triclinic Ni4RuCo3Si4 (No. 2) (+2% biaxial strain in the (100) plane) was studied in MACE-MPA-0 (machine-learned potential), where its average volume per atom equals 11 Å^3/atom.
orthorhombic Ni5Pt6Mn (No. 71) was studied in PBEsol, where its average volume per atom equals 13 Å^3/atom.